Computed values

Ti$_{2}$PtSe$_{2}$Te$_{4}$ [P3m1, trigonal], -4.5% uniaxial strain along [11-20] / rev-vdW-DF2 / cell parameter along the c axis: 18.58 Å / mass density: 7.079 g/cc / average nearest-neighbor distance ⟨d$_{NN}$⟩: 2.645 Å / shortest bond length from Se to its first coordination sphere: 2.553 Å / maximum first-shell bond length around selenium: 2.602 Å / mean lateral strain ε$_{lat}$: 2.065 %